Calculated properties

ordered Lu2Se2.5S0.5 (Pm, no. 6); r²SCAN; CBM effective mass 0.63 mₑ
GaAl2SbP2 (Cm, no. 8); MGGAC; CBM effective mass 0.36 mₑ